Simulation summary

antipolar orthorhombic (Pbca) ZrO2 with Sc on 6.25% of the cation sites, compensating vacancies on 1.56% of the O sites and uncompensated vacancies on 3.12% of the O sites, stress-free, one quasi-random Zr30Sc2O61 cell; PBEsol (remark: not checked against measurements); min(a_pc, b_pc, c_pc): 5.021 Å; pseudocubic lattice parameter b_pc, with a_pc ≤ b_pc ≤ c_pc: 5.060 Å; longest edge of the pseudocubic cell: 5.234 Å
non-crystalline SiO2 with Si-CH3 groups at 4.1 per nm², one impact of a neutral 25 eV Ar atom, incident along the normal, on a line that passes 1.54 Å from O 3.2 Å below the top and 1.40 Å from O 5.8 Å below the top, slab at 0 K, at the moment of the greatest force on the projectile; RPBE on r2SCAN geometries (remark: not checked against measurements; one trajectory, not a mean; a learned potential made the glass); potential energy relative to the slab at rest and the projectile at infinity: 15.18 eV